Crystal	Space group	Case	Functional	Result
Cd2Pb4S3Se3	C2/m	(010) surface plane, 12.4 Å slab	HISS+SOC	VBM depth below vacuum 5.26 eV
Ba2SiO4	P21/m	Ge incorporated on the Si sublattice, substitution level 1/8	DFT-PBEsol	calculated widest band gap in the vicinity of the Fermi level 4.505 eV; calculated HOMO-LUMO gap 4.505 eV
CuPt2Y	I4/mmm	Ta incorporated on the Y sublattice, substitution level 1/8	BEEF-vdW	electronic density of states near the Fermi level (within about 0.4 eV) 0.354 states/eV per atom
Sn3Cu2	-	(0001)-oriented film, about 8 Å thick, with gold in place of the outermost copper	rev-vdW-DF2	E_vac − EF 4.56 eV